First-principles data

With HSE06, we obtain for tetragonal AgLa2Y (space group P4/mmm) a calculated band-gap energy of 0.00 eV.
With evGW0@r2SCAN, we obtain for Ca3Sn2PbS6 (space group C2/m) (remark: doubtful: the gap is so narrow that the bands may be crossed or inverted) a calculated band-gap energy of 0.14 eV.
Calculations on tetragonal ScAlN2 (space group P4/mmm) (8 GPa) with HSE06 yield a calculated band-gap energy of 1.74 eV.
Calculations on trigonal BaTa2S6 (space group P-31m) with HSE12s yield a calculated band-gap energy of 2.38 eV.